First-principles data

AM05 gives a neutral Zn vacancy (V(Zn)) (site 2 of 3) in MgHgZn3Te5 (space group Cm, No. 8) (30-atom cell, from the pure elements) (remark: doubtful: it includes the strain energy of another functional's geometry) a formation enthalpy of 2.35 eV.
DFT (r2SCAN) gives Ta incorporated on the vanadium sublattice (Ta(V)) in TiV2Pt9 (space group P4/mmm, No. 123) (1 in 8) a N(E) within ~0.4 eV of EF of 0.651 states/eV per atom, a spin polarization ratio near the Fermi energy of 49.21 %, a net spin magnetization integrated over the cell of 11.37 Bohr magnetons and a largest local magnetic moment (spin contribution) of 1.891 Bohr magnetons.
DFT (r2SCAN) gives Se substituting for Te (3-fold site) in Rh5Te8 (space group P-3m1) (1 in 16) a lattice constant a of 7.920 Å, a lattice parameter c of 5.603 Å, a ⟨dNN⟩ (dopant site, 3-fold coordination) of 2.551 Å and a ΔV/V (per-atom volumes) of -0.549 %.
PET-OMat-S (machine-learned potential) predicts that a neutral Te vacancy in Hf3Te (space group P1) (32-atom cell, Hf-rich) has a formation enthalpy of 1.50 eV.
HISS predicts that Te incorporated on the vanadium sublattice (Te(V)) in gurimite (Ba3V2O8) (12.5% Te) has a net spin magnetization integrated over the cell of 1 Bohr magnetons and a largest local magnetic moment (spin contribution) of 0.203 Bohr magnetons.
r2SCAN+SOC gives the (100) facet of Sc3Ir2Cu (space group Cmmm, No. 65) (9.1 Å film) an E_vac − EF of 3.70 eV.
DFT (r2SCAN) predicts that a 2D sheet of Mg2MnI6 (space group P-31m, No. 162) (2 layers) has a largest local magnetic moment (spin contribution) of 4.633 Bohr magnetons.
DFT (PBEsol) predicts that the (100) facet of Na2CdGeO4 (space group I-4, No. 82) (5.1 Å film) has a surface energy per unit area of 0.74 J m-2.
DFT (r2SCAN) predicts that ErRu2Si2 (space group I4/mmm, No. 139) has a magnetic moment per atom of 0.60 μ_B/atom.
AM05 predicts that the (11-20) surface of LaInAl (space group P-6m2) (11.9 Å film) (remark: doubtful: it includes the strain energy of another functional's geometry) has a surface energy per unit area of 1.11 J m-2.
HISS predicts that Al incorporated on the Mg sublattice (Al(Mg)) in MgV2O4 (space group Imma, No. 74) (1 in 4) has a net spin magnetization integrated over the cell of 17 Bohr magnetons and a largest local magnetic moment (spin contribution) of 1.862 Bohr magnetons.
DFT (PBEsol) gives Cs2Ti2Te3Se (space group P1, No. 1) an isotropic shear modulus μ (Hill approximation) of 6.01 GPa, an E_VRH of 15.63 GPa, a maximum zone-centre vibrational frequency of the computational cell of 328.1 cm^-1, a largest local magnetic moment (spin contribution) of 0.818 Bohr magnetons, an energy relative to the composition-weighted average of CsTiTe2 and CsTiSe2 in their C2/c forms of 3.234 meV/atom and a ν_VRH of 0.300.
hybrid DFT (HSE06) gives a neutral native Cu interstitial (Cu(i)) in CuCoCr4S8 (space group F-43m, No. 216) (28-atom cell, from the pure elements) (remark: doubtful: it includes the strain energy of another functional's geometry) a formation enthalpy of 0.11 eV.
DFT (PBEsol) gives Mg5Zr2Ta2 (space group Immm, No. 71) a N(E) within ~0.4 eV of EF of 0.674 states/eV per atom, an isotropic shear modulus μ (Hill approximation) of 41.05 GPa, an E_VRH of 102.2 GPa, a maximum zone-centre vibrational frequency of the computational cell of 259.6 cm^-1, an energy relative to the composition-weighted average of Mg5Zr4 and Mg5Ta4 in their I4/mmm forms of 21.29 meV/atom and a ν_VRH of 0.245.
N12-SX gives the (100) facet of Mg2SnSiP4 (space group I-4, No. 82) (14.5 Å film) a valence band maximum below the vacuum level of 5.18 eV.
SevenNet-l3i5 (machine-learned potential) predicts that HfPt3Pd4 (space group Immm) has an enthalpy of formation of -0.55 eV atom⁻¹.